Computed values

## initially bare AlN(10-10) surface at HBr coverage of 6.5 nm⁻², removal of one surface atom as AlBr3(g), 0.93 nm² cell
r2SCAN+rVV10 results
remark: not checked against measurements; an upper bound
energy of removal at the most favourable site found, using surface ligands where any are needed: 4.63 eV

## rhombohedral InGaZnO4 (R3m) with W substituting for 11.1% of the In (1.4×10²¹ dopants per cm³), crystal with Ga and Zn in separate layers, periodic array of neutral dopants, at the undoped r2SCAN lattice, site symmetry m, no spin-orbit coupling
HSE06 on r2SCAN geometries results
remark: not checked against measurements; dopant states pin the Fermi level, so the carrier count is an estimate
mean energy of the majority-spin W d level in the conduction band (above the valence band edge): 3.37 eV
bottom of the majority-spin W d level in the conduction band (above the valence band edge): 3.27 eV
top of the majority-spin W d level in the conduction band (above the valence band edge): 3.53 eV
filling of the majority-spin W d level in the conduction band: 100 %
share on W of the majority-spin W d level in the conduction band: 76 %

## reaction SiH4* + Br* → SiH3* + HBr* on Si-terminated C54-TiSi2(111)
r2SCAN+rVV10//rev-vdW-DF2 results
remark: the same calculation in rev-vdW-DF2 missed its lab check; a pose with a barely broken bond is lower
activation energy relative to the separately adsorbed reactants: 0.92 eV

## platinum silicide(201) surface (space group Pnma), outer planes as cut: Pt/Si/Pt/Si at depths of 0.0/0.1/0.3/0.6 Å, axes: 5.7 × 3.6 × 6.0 Å
rev-vdW-DF2 results
remark: not checked against measurements
E_surf: 1.5 J/m^2

## hydrogen-terminated silicon (110) with one hydrogen atom on every surface atom, band of the Si-H stretch of SiH bonded to three Si (5 modes per cell) at the reacting site before the step Si-H* + MoO2Cl2 → Si-MoO2Cl* + HCl, 1.3 nm² cell
PBEsol results
remark: not checked against measurements
IR intensity per cell with the field normal to the surface: 39 km/mol

## amorphous In-Ga-Zn oxide (In:Ga:Zn = 1:3:6), O atom (bonded to 1 Ga and 3 Zn; 2.64 Å from the defect) at an O vacancy holding one H (charge +1; as H on metal; the missing O was bonded to 2 Ga and 2 Zn; nearest metals Ga at 1.9 Å, Zn at 2.1 Å, Zn at 2.5 Å, Ga at 3.0 Å and Zn at 3.1 Å)
LAK on r2SCAN geometries results
remark: such values missed their lab check; a learned potential made the glass; the sign means little, as η is near 1
nuclear quadrupole coupling constant C_Q of ¹⁷O: -2.78 MHz

## Zn(hfac) adsorbed on Rh(111), hfac: hexafluoroacetylacetonate
r2SCAN+rVV10//rev-vdW-DF2 results
remark: the same calculation in rev-vdW-DF2 missed its lab check; the slab's lower magnetic state isn't used
reaction energy of formation from solid zinc and the gases H2O, CH4, HF and H2: 7.84 eV

## an adlayer of atomic F on Si-terminated MnP-type RhSi(011) (axes b < a < c), 1.58 nm² cell
r2SCAN+rVV10//rev-vdW-DF2 results
remark: not checked against measurements; the surface itself rearranges; at best metastable in rev-vdW-DF2; lies above a mixture of thinner and denser layers in rev-vdW-DF2; may be far too high, as forms that rebuild the surface were set aside
mean energy of formation per adsorbate from F2(g) at 13.9 per nm²: -3.71 eV
mean energy of formation per adsorbate from F2(g) at 15.2 per nm²: -3.64 eV

## BN surface species on a CoSi2(111) slab with silicon termination
optB88-vdW//rev-vdW-DF2 results
remark: the same calculation in rev-vdW-DF2 missed its lab check
formation energy relative to BH3(g), NH3(g) and H2(g): -0.45 eV

## gas-phase reaction MoOBr3 + SiH4 → Mo(O)HBr2 + SiH3Br
transition-state theory on ωB97M(2)//PBE0-D3(BJ) results
remark: not checked against measurements
log10 of the pseudo-first-order rate coefficient (s⁻¹) at 200 °C under 100 Pa of the co-reactant: -4.3
log10 of the pseudo-first-order rate coefficient (s⁻¹) at 300 °C under 100 Pa of the co-reactant: -3.2
log10 of the pseudo-first-order rate coefficient (s⁻¹) at 400 °C under 100 Pa of the co-reactant: -2.3

## antipolar orthorhombic (Pbca) Hf0.5Zr0.5O2 with Ce on 6.25% of the cation sites, clamped to the polar phase's (001) plane at -3% biaxial strain, in its own lowest orientation, one quasi-random Hf15Zr15Ce2O64 cell
LDA results
remark: not checked against measurements
shortest axis of the pseudocubic unit cell: 4.874 Å
middle pseudocubic lattice parameter: 5.058 Å
longest pseudocubic lattice constant: 5.260 Å

## polar orthorhombic (Pca21) ZrO2 with Mg on 3.12% of the cation sites and compensating vacancies on 1.56% of the O sites, clamped to the polar phase's (001) plane at +3% biaxial strain, in its own lowest orientation, one quasi-random Zr31MgO63 cell
PBEsol results
remark: not checked against measurements
shortest axis of the pseudocubic unit cell: 4.958 Å
middle pseudocubic lattice parameter: 5.200 Å
longest pseudocubic lattice constant: 5.405 Å

## PF* → F* + P* on Ru/Si-terminated CsCl-type RuSi(110)
rev-vdW-DF2 results
remark: this method missed its lab check
activation energy (Ea) relative to the adsorbed reactant state: 0.34 eV

## bromine–ruthenium neutral-atom pair in isolation, lowest electronic state found, relative to the separate atoms
scalar-relativistic r2SCAN results
remark: not checked against measurements
interaction energy ΔE_int at 2.2 Å: -3.178 eV

## a-SiO2 with a surface OH coverage of 4.1 per nm², reaction O-H* + Ru(tmm)(CO)3 → O-Ru(CO)3(tmm·H)* (Ru(tmm)(CO)3 = tricarbonyl(trimethylenemethane)ruthenium) at a full inhibitor layer of butyltrihydroxysilane (bound by Si(nBu)(OH)3 + H* → SiC4H11O2* + H2O; 2.8 per nm²), 1.45 nm² cell, gas at 10 Pa
transition-state theory on optB88-vdW//r2SCAN+rVV10 results
remark: not checked against measurements; from a constrained structure, not a true saddle; one patch of a glass that a learned potential made; the slab has a lower form; the true top may be higher; with estimated vibrations
Arrhenius activation energy of the reaction from the adsorbed state at 250 °C: 0.66 eV
log10(k/s⁻¹) from the adsorbed state at 250 °C: 5.5
lg(k_rev/s⁻¹), T = 250 °C: 10.9
base-10 logarithm of the per-site forward rate in s⁻¹ at 250 °C, assuming no reverse reaction: -0.2

## a-Al2O3 with a surface OH coverage of 7.2 per nm², reaction O-H* + SiMe3(NMe2) → O-SiMe3* + HNMe2 (SiMe3(NMe2) = (dimethylamino)trimethylsilane), 1.11 nm² cell
rev-vdW-DF2//r2SCAN+rVV10 results
remark: not checked against measurements; one patch of a glass that a learned potential made; the gaseous product is hardly bound there; the slab has a lower form
reaction energy from the separated reactants to the adsorbed products: -0.33 eV

## free-standing β-Ga2O3 (100) slab (C2/m phase) with 6 cation layers, indexed on a 12.2 × 3.0 × 5.8 Å cell, 2×1 cell, with 4 H2O taken up on each face per 35 Å² cell
one-shot HSE06 on r2SCAN+rVV10 orbitals and geometries results
remark: not checked against measurements; some molecules are loosely bound and turn easily; sensitive to the arrangement of H
shift in bulk-based ionization potential from the bare-slab value (averaged over both surfaces): -0.61 eV

## m-HfO2(001)/a-SiO2 heterostructure, O atom (bonded to 1 Si at 1.65 Å and 2 Hf at 2.11 to 2.37 Å; 1.6 Å from the defect's centre; 0.1 Å into the amorphous SiO2 from the interface) at an O vacancy with added 2 H (charge +2; 0.1 Å into the monoclinic HfO2 from the interface) in a stack
HSE06 ΔSCF results
remark: atoms' shifts narrowly missed their lab check; one small model of the interface
XPS binding-energy shift of O 1s from the same atom's defect-free value: 0.99 eV

## vacancy–substitutional complex V_Se–Ti_W in a freestanding 2H-WSe2 sheet
HSE06 results
remark: not checked against measurements
formation energy when neutral (from hcp Ti, bcc W and solid Se): 2.10 eV

## Al on Mo's site in a stack of monoclinic HfO2(010) between Mo(110) electrodes, in the electrode's outer plane at interface 1, at a site bonded to 10 Mo + 1 O, 9.4×10¹³ per cm²
HSE06 results
remark: one site in one model; a hybrid's energy for a metal is a doubtful reference; not checked against measurements
formation energy at the electrode's Fermi level (against fcc Al and bcc Mo): -1.11 eV

## Mo(110) (clean surface), reaction Mo(NtBu)2(NMe2)2 → Mo(NtBu)2(NMe2)* + NMe2* (Mo(NtBu)2(NMe2)2 = bis(tert-butylimido)bis(dimethylamido)molybdenum) at a full inhibitor layer of ethanol (bound by EtOH → C2H5O* + ½ H2; 5.9 per nm²), less one molecule per cell,, 1.54 nm² cell, gas at 10 Pa
transition-state theory on optB88-vdW//r2SCAN+rVV10 results
remark: not checked against measurements; a lower path may exist; a product has no bond to the surface, and might desorb; from a constrained structure, not a true saddle; the inhibitors move aside, over an unknown barrier; the reference layer relaxed to a lower form; with estimated vibrations
lg(k_rev/s⁻¹), T = 250 °C: -2.4

## aqueous complexation reaction [In(H2O)6]³⁺ + C2H2N3⁻ = [In(C2H3N3)(OH)(H2O)4]²⁺ + H2O, ligand, in any protonation state: 1,2,3-triazole
r2SCAN-D4/SMD//B3LYP-D4 with 12 explicit outer waters results
remark: the same calculation in ωB97M-V/SMD missed its lab check; the method's mean absolute error on like measurements is 1.9 log units
lg K for complex formation at 25 °C: 7.5

## aqueous complexation reaction [Ga(C3H4N2)(H2O)5]3+ + C3H4N2 = [Ga(C3H4N2)2(H2O)4]3+ + H2O, ligand, in any protonation state: imidazole
r2SCAN-D4/SMD//B3LYP-D4 with no outer waters results
remark: the same calculation in ωB97M-V/SMD missed its lab check; the method's mean absolute error on like measurements is 8.8 log units
lg K for complex formation at 25 °C: 5.1

## gas-phase reaction PdCp(allyl) + H2 → Pd(allyl)H + CpH
transition-state theory on PBE0-D3(BJ) results
remark: not checked against measurements; the saddle lies below the separated products; oxidative addition wasn't searched
log10 of the pseudo-first-order rate coefficient (s⁻¹) at 200 °C under 100 Pa of the co-reactant: -5.3
log10 of the pseudo-first-order rate coefficient (s⁻¹) at 300 °C under 100 Pa of the co-reactant: -3.7
log10 of the pseudo-first-order rate coefficient (s⁻¹) at 400 °C under 100 Pa of the co-reactant: -2.5

## gaseous AsBr, name: arsenic monobromide
PBE0-D3(BJ)//ωB97X-D3(BJ) results
remark: not checked against measurements
vertical IE: 8.88 eV
adiabatic ionisation potential (AIP): 8.78 eV
EA (vertical): 1.21 eV
adiabatic electron affinity (EA_a): 1.32 eV
anion vertical detachment energy: 1.42 eV

## gaseous Ta(OH), name: hydroxotantalum
binary-encounter-Bethe (BEB) theory on Hartree-Fock orbitals with an ωB97M-V threshold results
remark: not checked against measurements; Hartree-Fock's electronic state may differ from DFT's
total electron-impact ionization cross section at 8 eV: 0.297 Å²
total electron-impact ionization cross section at 10 eV: 1.29 Å²
total electron-impact ionization cross section at 12 eV: 2.31 Å²
total electron-impact ionization cross section at 15 eV: 3.49 Å²
total electron-impact ionization cross section at 20 eV: 5.06 Å²
total electron-impact ionization cross section at 30 eV: 6.79 Å²

## gaseous TiF4, 10 Pa in 100 Pa of N2
unimolecular rate theory on CCSD(T)//PBE0-D3(BJ) results
remark: the same calculation in ωB97M-V missed its lab check on main-group rates
log10 of an upper bound on the summed rates of all one-step unimolecular decomposition channels in s⁻¹ at 100 °C: -59.5
log10 of an upper bound on the summed rates of all one-step unimolecular decomposition channels in s⁻¹ at 200 °C: -43.4
log10 of an upper bound on the summed rates of all one-step unimolecular decomposition channels in s⁻¹ at 300 °C: -33.1
log10 of an upper bound on the summed rates of all one-step unimolecular decomposition channels in s⁻¹ at 400 °C: -26.0

## gas-phase dissociative electron attachment e⁻ + SiMe3(iBu) → SiMe3⁻ + iBu
ωB97M-V//ωB97X-D3(BJ) results
remark: not checked against measurements
thermodynamic threshold (T = 0 K): 2.95 eV

## gaseous Ir(CO)(N2)⁺, triplet, cation of: carbonyl(dinitrogen)iridium
ωB97X-D3(BJ) results
R_Ir–C: 1.924 Å
Ir(center)–N(ligand) distance: 2.082 Å
angle subtended at Ir by C and N: 180 degrees

## Y,Ce-codoped polar orthorhombic (Pca2_1) ZrO2 with Y on 12.5% and Ce on 6.25% of the cation sites and compensating vacancies on 3.12% of the O sites, stress-free, one quasi-random Zr26Y4Ce2O62 cell
PBEsol results
remark: not checked against measurements; the polar phase is strongly distorted
bulk modulus (Voigt–Reuss–Hill average): 189 GPa
shear modulus (Voigt–Reuss–Hill average): 81 GPa

## gaseous BMe(PH3), name: methyl(phosphine)boron
binary-encounter-Bethe (BEB) theory on Hartree-Fock orbitals with an ωB97M-V threshold results
remark: not checked against measurements; a ground state's spin is unsure
Maxwellian electron-impact ionization rate coefficient at Te = 2 eV: 1.1e-15 m³/s
Maxwellian electron-impact ionization rate coefficient at Te = 3 eV: 5.2e-15 m³/s
Maxwellian electron-impact ionization rate coefficient at Te = 5 eV: 2.2e-14 m³/s
Maxwellian electron-impact ionization rate coefficient at Te = 10 eV: 8.8e-14 m³/s

## non-crystalline Ga-Zn oxide of metal composition Ga:Zn = 1:2, Zn atom (bonded to 4 O; 3.42 Å from the defect) at an O vacancy holding one H (charge +1; as H on metal; the missing O was bonded to 1 Ga and 3 Zn; nearest metals Ga at 1.8 Å, Zn at 1.9 Å, Zn at 2.4 Å, Zn at 3.0 Å and Zn at 3.2 Å)
LAK on r2SCAN geometries results
remark: such values missed their lab check; a learned potential made the glass
⁶⁷Zn NQCC (C_Q): 41.7 MHz